DFT results

transition state of the gas-phase protolysis TiCpCl3 + HBr → TiCpBrCl2 + HCl, reaction path with spin multiplicity 1
functional: ωB97X-D3(BJ)
bond-breaking Ti···Cl distance: 2.48 Å
Ti–Cl Mayer BO (bond being broken): 0.70
bond-breaking H···Br distance: 1.61 Å
H–Br Mayer BO (bond being broken): 0.55
Ti-Br distance (forming bond): 2.78 Å
MBO(Ti···Br) for the bond being formed: 0.54

gas-phase ligand exchange Ti(N(CH3)2)3Cp + AlCl3 → Ti(N(CH3)2)2CpCl + Al(N(CH3)2)Cl2
functional: ωB97X-D3(BJ)
distance between the newly bonded Ti and Cl atoms in the first product: 2.29 Å
Mayer bond order of the new Ti-Cl bond in the first product: 1.06
Hirshfeld partial charge on the Ti atom of the first product: 0.39 e
length of the newly formed Al–N bond in the second product: 1.75 Å
Mayer bond index for the Al-N bond formed in the second product: 1.25
Hirshfeld charge on Al in the second product: 0.55 e

vapor-phase conversion of Ti(CH₃)Cl₃ and SiH₂Cl₂ into TiH(CH₃)Cl₂ and SiHCl₃ by exchange of ligands
functional: ωB97X-D3(BJ)
bond length r(Ti–Cl) (reactant 1, reacting bond): 2.17 Å
Mayer's bond order for the reacting titanium-chlorine bond in the first-listed reactant: 1.15
q(Ti) (Hirshfeld, reactant 1): 0.45 e
bond distance d(Si–H) (reactant 2, reacting bond): 1.47 Å
MBO of the reacting Si–H bond in reactant 2: 0.94
Hirshfeld atomic charge q(Si) in the second reactant: 0.35 e

TiCl₄···CH₃C(O)OH reactant complex on the gas-phase protonolysis pathway to Ti(CH₃C(O)O)Cl₃ + HCl, total electron spin 0
functional: ωB97X-D3(BJ)
r_Ti–Cl (bond cleaved in the reaction): 2.26 Å
Ti-Cl MBO (bond broken on reaction): 0.94
r_H–O (bond cleaved in the reaction): 0.99 Å
H-O MBO (bond broken on reaction): 0.89
Ti–O distance (bond formed in the reaction): 2.17 Å
titanium-oxygen bond order from Mayer analysis for the bond that the reaction forms: 0.30

Ti(CH₃)Cl₃ + SiCl₃ → Ti(CH₃)Cl₂ + SiCl₄ TS (abstraction, gas phase), on the doublet potential energy surface
functional: ωB97X-D3(BJ)
bond-breaking Ti···Cl distance: 2.30 Å
Ti–Cl Mayer BO (bond being broken): 0.81
Si-Cl distance (forming bond): 2.53 Å
MBO(Si···Cl) for the bond being formed: 0.43